Task: estimate the r2SCAN with HSE06 band edges result for Gd_Zn in ZnBe2Se3 (Cc).
Answer: free-to-bound emission linewidth at 300 K (hole capture in charge state 0) 0.26 eV